Calculated properties

crystal & space group & system & theory & remark & surface energy γ relative to the bulk crystal and gas-phase H$_{2}$ [J/m2] \\
\hline
diamond-cubic Ge & Fd-3m & (111) surface, 13.1 Å film, hydrogen-capped & r2SCAN meta-GGA & doubtful: it includes the strain energy of another functional's geometry & 0.308 \\
zinc-blende SiGe & F-43m & (110) surface, 7.8 Å film, hydrogen-capped & PET-MAD-S 1.6 (machine-learned potential) & - & 0.316 \\
3C-silicon carbide(110) surface & - & 6.2 Å film with H-terminated surfaces & DFT-LDA & doubtful: it includes the strain energy of another functional's geometry & -0.229 \\
silicon (Si) & - & (111) surface, 15.7 Å film with H-terminated surfaces & SCAN & - & 0.116 \\